Computed values

PBEsol+DMFT run on CrN₂Nb in Cm, #8 finished: computed band gap = 0.00 eV